1. InZn2Mg8 (#71): r2SCAN bandwidth of hyperbolic dispersion 0.00 eV, absorptive part ε2 of the interband dielectric function averaged from 800 to 2500 nm 57
2. Sr2Mg4AgAu3 (P-4m2): r2SCAN n(Ag 4d) per atom summed over filled states 9.9, centre of gravity of the occupied Ag 4d states with respect to the Fermi energy -5.38 eV, n(Au 5d) per atom summed over filled states 9.9, centre of gravity of the occupied Au 5d states with respect to the Fermi energy -4.89 eV
3. ZnMn2O8 (P-3): r²SCAN+rVV10 Vzz at the Zn nucleus -0.25 ×10²¹ V/m², EFG asymmetry parameter η at the Zn site 0.00, magnitude of e²qQ/h at the Zn site 0.726 MHz, highest Zn NQR frequency 0.218 MHz, Vzz at the Mn nucleus -1.06 ×10²¹ V/m², EFG asymmetry parameter η at the Mn site 0.00
4. C8H12CuN4O6V2 (#14): HSE06 calculated minimum direct band gap 3.10 eV